Task: estimate the r2SCAN result for Be4Co3S7 (C2, No. 5).
Answer: largest site-resolved magnetic moment 2.28 Bohr magnetons, magnetic polarization J 0.00 T and energetic preference for ferromagnetism over the lowest-lying alternative ordering -107 meV per magnetic atom

Task: estimate the r2SCAN+U result for CrVO3 (R3c, No. 161) (remark: the magnetic order is undecided).
Answer: largest site-resolved magnetic moment 2.39 Bohr magnetons, magnetic polarization J 0.00 T and energetic preference for ferromagnetism over the lowest-lying alternative ordering -29 meV per magnetic atom